Computed values

compound	system	functional	remark	Bader charge of the attacked Mg [e]	Bader charge of the leaving O [e]	Bader charge of the molecule's Cl [e]	Bader charge of the transferred H [e]
MgSiO3 (amorphous)	reaction Mg-O + HCl → Mg-Cl + H-O of one molecule with one Mg-O bond, single 1.91 Å bond chosen for a low TS, attacked Mg in MgO_5 coordination, leaving O in OSi_1Mg_2 coordination with angles of 88° and 170° to the bond, in the product	r2SCAN+rVV10	a learned potential made the glass; other bonds change too; the molecule falls apart with no barrier; the attacked bond doesn't fully break	1.71	-1.54	-0.83	0.67